formula	system	theory	remark	infrared band strength per cell for out-of-plane polarisation [km/mol]
amorphous SiO2 with 4.1 OH per nm²	band of the symmetric C-H stretch of CH3 bonded to C (mixed with the antisymmetric C-H stretch of CH3 bonded to N; one mode per cell) at the reacting site after the step O-H* + O-Hf(NEtMe)3* → (O)2Hf(NEtMe)2* + HNEtMe (earlier: Hf(NEtMe)4 binds at O-H and loses NEtMe as HNEtMe), 1.5 nm² cell	r2SCAN+rVV10	not checked against measurements; one small patch, and a learned potential made the glass; the product may have lower forms	2.2